Computed values

| Formula | Symmetry | Theory | Result |
|---|---|---|---|
| Tl2BaMnBr6 | P21/c | r2SCAN+U+rVV10 | avg. Bader vol. (Tl) 31.8 Å³; avg. Bader vol. (Ba) 27.7 Å³; avg. Bader vol. (Mn) 12.3 Å³; avg. Bader vol. (Br) 38.4 Å³ |
| SrCd2Cl6 | P-31m, No. 162 | r2SCAN+rVV10 | conduction-band effective mass 0.43 m0 |
| C24H38N6O4P2PdS4 | P-1, No. 2 | DFT (r2SCAN) | r2SCAN band gap before spin-orbit correction 2.34 eV |
| NaNbSe2 | P63/mmc, No. 194 | r2SCAN shifted to the HSE06 gap | long-wavelength limit of the optical refractive index n∞ 3.38; electronic contribution to the dielectric constant 11.4; refractive index at 589 nm 3.99; birefringence Δn at long wavelengths 0.845; birefringence at 589 nm 1.326; energy at which direct absorption first reaches 1 per micrometre 1.52 eV |